Computed values

Crystal; Space group; Functional; Result
SrAlN; P4/nmm; MACE-MPA-0 (machine-learned potential); "elastic constant C44 36.63 GPa; Poisson's ratio (Hill average) 0.248; longitudinal speed of sound in a polycrystal 5.431 km/s; transverse speed of sound in a polycrystal 3.142 km/s; elastic Debye temperature 390.1 K"
tetragonal Li₂KSbS₄; I4̄2m; r2SCAN+D3(BJ); "hole mass (harmonic mean over directions) 2.063 m_e; highest zone-centre vibration of the computed cell 388.9 cm⁻¹"